Calculated properties

isolated W adatom on Cu(111) with 25% Sb in the top layer; transition-state theory on RPBE with r²SCAN+rVV10's prefactor (remark: not checked against measurements; the adatom is metastable, as it's lower once it enters or rearranges the surface; functionals disagree on its spin; the added element's arrangement is assumed; the prefactor is assumed, and may be tenfold off); surface exchange rate per path for the adatom at 25 °C 2.7 s⁻¹; surface exchange rate per path for the adatom at 100 °C 760 s⁻¹; surface exchange rate per path for the adatom at 250 °C 460000 s⁻¹; surface exchange rate per path for the adatom at 400 °C 1.6e+07 s⁻¹
isolated Co adatom on Al(111) with 25% Ru in the top layer; transition-state theory on r²SCAN+rVV10 (remark: not checked against measurements; a lower site may have been missed; the adatom is metastable, as it's lower once it enters or rearranges the surface; functionals disagree on its spin; the added element's arrangement is assumed; the prefactor is assumed, and may be tenfold off); surface exchange rate per path for the adatom at 25 °C 2.4e+11 s⁻¹